DFT results

corundum (aluminum oxide), Si_Al–Hᵢ complex, total magnetic moment 0 μB for q = 0 and 1 μB for q = -1 by r2SCAN + one-dimensional multiphonon theory with HSE06 coupling (remark: from an extrapolated curve; such values missed their lab check badly, and real capture can be far faster) → σ_n (direct multiphonon, 300 K, q = 0) 5.8e-14 cm²
3C-silicon carbide (F4̄3m, #216), W_Si, total magnetic moment 0 μB for q = +2 and 1 μB for q = +1 by r2SCAN + one-dimensional multiphonon theory with HSE06 coupling (remark: from an extrapolated curve; other routes probably dominate; such values missed their lab check badly, and real capture can be far faster) → σ_n (direct multiphonon, 300 K, q = +2) 1.1e-20 cm²
β-silicon nitride, P_Si–Oᵢ complex, total magnetic moment 1 μB for q = -2 and 0 μB for q = -3, metastable configuration at q = -2 by DD-r2SCAN + one-dimensional multiphonon theory with HSE06 coupling (remark: it has rearranged away from the named sites; one charge is never the lowest (negative U); the repulsion is overstated; such values missed their lab check badly, and real capture can be far faster) → σ_n (direct multiphonon, 300 K, q = -2) 1.1e-23 cm²